Simulation summary

amorphous InGaZnO4, H atom (neighbours Zn at 1.66 Å (which has 3 O), Zn at 1.72 Å (3 O); nearest O at 2.91 and 2.95 Å) at an O vacancy holding two H (charge +2; as one H on metal and a hydroxyl; the missing O was bonded to 1 Ga and 3 Zn; nearest metals Zn at 1.8 Å, Zn at 1.9 Å, Zn at 2.7 Å, Ga at 3.1 Å and In at 3.4 Å) by DFT (r2SCAN) (remark: such values missed their lab check, which had only other elements; a learned potential made the glass; the sign means little, as η is near 1) → quadrupole coupling C_Q of ²H -0.041 MHz, field-gradient asymmetry η 0.96